Crystal, Case, Method, Remark, Result
aminated m-HfO2(001) slab carrying bridge-bonded NH2 (3.8 nm⁻²) and bridge-bonded OH (3.8 nm⁻²), "reaction Hf(NMe2)4 → HfC8H24N4(H)* (in which the surface's O-H bond parts, with what it took from the surface in brackets; Hf(NMe2)4 = tetrakis(dimethylamido)hafnium), 1.06 nm² supercell, gas pressure 10 Pa", transition-state theory on rev-vdW-DF2//r2SCAN+rVV10, "this method missed its lab check on sticking probabilities; crowded by its periodic images; the product can fall back, so it assumes a further step that takes 1 s; the slab has a lower form; with estimated vibrations", "log10 of the net rate per site in s⁻¹, ignoring competing reactions (150 °C) -1.6; log10 of the net rate per site in s⁻¹, ignoring competing reactions (250 °C) -5.1; log10 of the net rate per site in s⁻¹, ignoring competing reactions (350 °C) -7.4; log10 of the net rate per site in s⁻¹, ignoring competing reactions (450 °C) -9.1"
clean TiN(100) surface, "reaction [C4H3S]* + Mo(CO)6 → [C4H3S]Mo(CO)5* + CO at a full inhibitor layer of thiophene (bound by thiophene → C4H3S* + ½ H2; 3.9 per nm²), 1.78 nm² supercell, gas pressure 10 Pa", transition-state theory on optB88-vdW//r2SCAN+rVV10, not checked against measurements; its electronic state is in doubt; other bonds change too; with estimated vibrations, "log10 of the net rate per site in s⁻¹, ignoring competing reactions (150 °C) -8.3; log10 of the net rate per site in s⁻¹, ignoring competing reactions (250 °C) -7.1; log10 of the net rate per site in s⁻¹, ignoring competing reactions (350 °C) -6.2"
bare (110) face of tungsten, "reaction [C4H9S]* + SiH3(NSi2H6) → NSi2H6* + [C4H9S]SiH3 at a full inhibitor layer of butanethiol (bound by BuSH → C4H9S* + ½ H2; 6.1 per nm²), less one molecule per cell,, 1.48 nm² supercell, gas pressure 10 Pa", transition-state theory on optB88-vdW//r2SCAN+rVV10, "not checked against measurements; from a constrained structure, not a true saddle; other bonds change too; the reference layer relaxed to a lower form; the top may be a constrained point on the way into the layer; with estimated vibrations", "log10 of the net rate per site in s⁻¹, ignoring competing reactions (150 °C) -8.1; log10 of the net rate per site in s⁻¹, ignoring competing reactions (250 °C) -6.5; log10 of the net rate per site in s⁻¹, ignoring competing reactions (350 °C) -5.5"
bare (111) face of copper, "reaction HfCl4 → HfCl3* + Cl* at a full inhibitor layer of 1-hexene (bound by BuCHCH2 → C6H11* + ½ H2; 2.7 per nm²), 1.48 nm² supercell, gas pressure 10 Pa", transition-state theory on r2SCAN+rVV10, "not checked against measurements; the inhibitors move aside, over an unknown barrier; the product can fall back, so it assumes a further step that takes 1 s; the top may be a constrained point on the way into the layer; with estimated vibrations", "log10 of the net rate per site in s⁻¹, ignoring competing reactions (150 °C) -0.3; log10 of the net rate per site in s⁻¹, ignoring competing reactions (250 °C) -2.5; log10 of the net rate per site in s⁻¹, ignoring competing reactions (350 °C) -4.1"
α-cristobalite SiO2(101) slab terminated with NH2 at 4.9 groups/nm², "reaction Ru(tmm)(CO)3 → Ru(tmm)(CO)2* + CO (Ru(tmm)(CO)3 = tricarbonyl(trimethylenemethane)ruthenium), 1.63 nm² supercell, gas pressure 10 Pa", transition-state theory on rev-vdW-DF2//r2SCAN+rVV10, "this method missed its lab check on sticking probabilities; a lower path may exist; the slab has a lower form; the surface is metastable, as it has a lower form", "log10 of the net rate per site in s⁻¹, ignoring competing reactions (150 °C) -13.9; log10 of the net rate per site in s⁻¹, ignoring competing reactions (250 °C) -11.2; log10 of the net rate per site in s⁻¹, ignoring competing reactions (350 °C) -9.4; log10 of the net rate per site in s⁻¹, ignoring competing reactions (450 °C) -8.1"
bare (0001) face of ruthenium, "reaction Cu(hfac)2 → Cu(hfac)* + hfac* (Cu(hfac)2 = bis(hexafluoroacetylacetonato)copper), 1.57 nm² supercell, gas pressure 10 Pa", transition-state theory on rev-vdW-DF2//r2SCAN+rVV10, "this method missed its lab check on sticking probabilities; a higher saddle may lie on the way; an unconfirmed saddle; crowded by its periodic images; the adsorbed molecule has a nearly broken bond; the product can fall back, so it assumes a further step that takes 1 s; with estimated vibrations", "log10 of the net rate per site in s⁻¹, ignoring competing reactions (150 °C) -6.5; log10 of the net rate per site in s⁻¹, ignoring competing reactions (250 °C) -5.0; log10 of the net rate per site in s⁻¹, ignoring competing reactions (350 °C) -3.9; log10 of the net rate per site in s⁻¹, ignoring competing reactions (450 °C) -3.2"